The band of the O-H stretch of OH bonded to Hf (one mode per cell) at the reacting site after the step O-H* + O-Hf(OH)3* → (O)2Hf(OH)2* + H2O (earlier: HfCl4 binds at O-H and loses Cl as HCl, then H2O replaces the grafted group's Cl with OH, releasing HCl (three times)) on hydroxylated (-111)-oriented monoclinic HfO2 surface with 2.3 × 10¹⁴ terminal and 2.3 × 10¹⁴ bridging OH per cm² (slab model with a cell area of 1.3 nm²) was studied in DFT (PBEsol) (remark: the product may have lower forms), where its mean length of the bonds involved in the stretch equals 0.965 Å.